First-principles data

Q: What does rev-vdW-DF2 give for SiFI3* on the Ni-terminated δ-Ni2Si(100) surface (axes b < a < c)?
A: The nearest-neighbour I_ads–Ni_surf distance is 2.52 Å, the F–Si bond length in the adsorbate is 1.61 Å and the maximum Si–I bond distance in the adsorbate is 2.52 Å.